{"compound": "tetragonal Na3PO4", "method": "r2SCAN", "energy offset between the first and second valence bands [eV]": 0.00}
{"compound": "tetragonal Rb2BaH4", "space_group": "No. 122", "method": "r2SCAN", "energy offset between the first and second valence bands [eV]": 0.00}
{"compound": "Rb2Ge2O3", "space_group": "I213", "method": "r2SCAN", "energy offset between the first and second valence bands [eV]": 1.75}
{"compound": "orthorhombic BaSrMgAsP", "space_group": "No. 36", "method": "r2SCAN+rVV10", "energy offset between the first and second valence bands [eV]": 0.04}
{"compound": "hexagonal Li10N3At", "space_group": "No. 187", "method": "r2SCAN", "energy offset between the first and second valence bands [eV]": 0.19}
{"compound": "tetragonal PrNdS2F2", "space_group": "No. 99", "method": "r2SCAN", "energy offset between the first and second valence bands [eV]": 0.00}
{"compound": "triclinic C14H18N4O3", "space_group": "No. 2", "method": "r2SCAN+rVV10", "energy offset between the first and second valence bands [eV]": 0.01}
{"compound": "monoclinic C14H8Br2", "space_group": "No. 15", "method": "r2SCAN+rVV10", "energy offset between the first and second valence bands [eV]": 0.00}
{"compound": "monoclinic Sr3In2P4", "space_group": "No. 15", "method": "r2SCAN+rVV10", "energy offset between the first and second valence bands [eV]": 0.34}
{"compound": "trigonal KTlCdF6", "space_group": "No. 149", "method": "r2SCAN", "energy offset between the first and second valence bands [eV]": 0.00}
{"compound": "tetragonal BaSr3Bi2O", "space_group": "No. 107", "method": "r2SCAN+rVV10", "energy offset between the first and second valence bands [eV]": 0.00}
{"compound": "monoclinic Ag2Mo3Te3O16", "space_group": "No. 5", "method": "r2SCAN", "energy offset between the first and second valence bands [eV]": 0.04}